Calculated properties

Task: estimate the HSE06-D3//r²SCAN+rVV10 result for Si2H6 adsorbed on hydroxylated β-Ga2O3(010), with 5.8 terminal OH and 5.8 bridging OH per nm² (coverage 0.73 per nm², intact) (remark: not checked against measurements).
Answer: adsorption energy (negative if bound) -0.56 eV

Q: What does HSE06 ΔSCF on r²SCAN+rVV10 geometries give for a C atom (in a molecule with no bond to the surface; bonded to 3 C and Ru; one of 2 alike) of intact adsorbed Ru(EtCp)2 on a-Si₃N₄ with 4.3 NH₂ sites and 4.3 NH sites per nm² of surface (coverage 0.86 per nm²) (remark: its lab check passed, but had no case like this; one small patch, and a learned potential made the glass; the surface is metastable, as it has a lower form)?
A: The C 1s core ionization energy (relative to the vacuum level of the surface with no adsorbate, calibrated using one experimental peak) is 289.09 eV.

Task: estimate the B3LYP-D4/C-PCM result for the first transition state for aqueous cleavage of the Sn-O bond in Sn(OH)₂F-OSn(OH)₃, a cluster model of SnO₂, by H₂O₂ with its O-O bond intact (3 further explicit waters, etchant at 1 mol/L, a path on which the metal first binds the new group; at this point: Sn-O forms).
Answer: length of the Sn–O bond to the leaving group 2.102 Å, imaginary frequency (absolute value) 90 cm⁻¹, bond-forming Sn–O distance 3.226 Å and angle between the forming bond and the leaving-group bond 74 °

Q: What does ωB97X-D3(BJ) give for the gas-phase protolysis NbBr5 + (CH3)2NNH2 → Nb(CH3N(CH3)NH)Br4 + HBr?
A: The S(TS) − S(separated reactants) at 298 K and 1 bar on the singlet spin surface is -191.0 J/(mol K) and the ΔZPVE from the separated reactants to the singlet TS is -9.0 kJ mol⁻¹.